Computed values

Within PBEsol, MgAu2ZnIn intermetallic (P3m1) is found to have a K_0 of 92 GPa.
MgZn3Te3Se (Amm2) was studied in SevenNet-l3i5 (machine-learned potential), where its K_0 equals 42 GPa.
InGa4AlNSb5 (Cm) was studied in PET-OMat-S (machine-learned potential) (remark: without LO-TO splitting), where its maximum zone-center phonon frequency (no LO-TO splitting) equals 500 1/cm.
Within r2SCAN, the zirconium niobium carbide ZrNb5C6 (P4/mmm) is found to have a density of states N(E) averaged over approximately E_F ± 0.4 eV of 0.345 states/eV per atom.
Within LDA, Zr4Ti4SiGe3 (I4mm) is found to have a volume of 17.2 Å³ per atom.
BaO2 (Fm-3m) was studied in HISS+SOC (remark: doubtful: it includes the strain energy of another functional's geometry), where its total-energy difference E − E_I4/mmm equals 1694 meV per atom.
Mo4W5 intermetallic (P-3m1) (on the lattice of Ta4W5) was studied in r2SCAN, where its mean nearest-neighbour distance equals 2.784 Å and its average distance from the Mo site to its 14 nearest neighbors equals 2.973 Å.
Within PET-MAD-S 1.6 (machine-learned potential), In5Ga2P5As2 (R3m) is found to have a lowest zone-center optical phonon frequency (negative if imaginary) of 30.31 1/cm.